DFT results

Calculations on (cyclopentadienyl)tris(dimethylamido)hafnium adsorbed on a full inhibitor layer of butylphosphonic acid (bound by BuPO3H2 + OH* → PC4H10O3* + H2O; 3.4 per nm²) on a-SiO$_2$ (4.1 OH/nm²) (1.45 nm² surface unit cell) with optB88-vdW//r2SCAN+rVV10 (remark: not checked against measurements; one patch of a glass that a learned potential made; the slab has a lower form) yield an energy of molecular adsorption, with negative values meaning bound of -1.13 eV.